Calculated properties

1. aluminum monoxycarbide (space group P-4m2), biaxial ε∥ = +2%, (001) plane: r2SCAN meta-GGA out-of-plane strain ε⊥ for the (001) orientation -2.873 %
2. chalcopyrite zinc tin nitride, biaxial ε∥ = -1%, (001) plane: HSE06 hybrid DFT out-of-plane strain ε⊥ for the (001) orientation 1.140 %
3. Ga2PN (space group P4/mmm), biaxial ε∥ = -2.4%, (001) plane: r2SCAN meta-GGA out-of-plane strain ε⊥ for the (001) orientation 1.696 %
4. Ag2In (space group Cmcm), -1.5% biaxial strain in the (001) plane: r2SCAN meta-GGA (remark: doubtful: the k-mesh, or the interpolation on it, may be too coarse) out-of-plane strain ε⊥ for the (001) orientation 1.620 %